TaGe (Pnma) by LDA (remark: doubtful: it includes the strain energy of another functional's geometry) -> E_form -0.14 eV/atom
tetragonal ordered Ge0.25Si0.75C (No. 115) by SevenNet-0 (machine-learned potential) -> E_form -0.12 eV/atom
tetragonal Zn5InTe (No. 123) by HSE06 -> E_form 0.07 eV/atom
rhombohedral CaBa2Br6 (No. 166) by LDA -> E_form -2.37 eV/atom
rhombohedral PbGe9 (No. 160) by r2SCAN -> E_form 0.09 eV/atom
tetragonal SrLa2Hg3 (No. 123) by r2SCAN -> E_form -0.59 eV/atom
monoclinic Ca3Nb2O8 (No. 12) by r2SCAN+D3(BJ)-ATM -> E_form -3.14 eV/atom
rhombohedral Sr2PdCu (No. 160) by PBEsol -> E_form -0.31 eV/atom